At the r2SCAN+D4 level, Ge2As2Te5 in P-3m1 shows a barrier to sliding of 1.74 meV/Å².

At the r2SCAN+rVV10 level, Mn2RhTe6 in No. 162 shows a barrier to sliding of 5.15 meV/Å² and a barrier to sliding, at the harder gap if there are two of 5.15 meV/Å².